DFT results

crystal, symmetry, functional, remark, ΔH_mix relative to TiFeO3 (R-3) and TiCoO3 (R-3) [meV atom⁻¹]
Ti2FeCoO6, R3, rSCAN, doubtful: it includes the strain energy of another functional's geometry, 0.144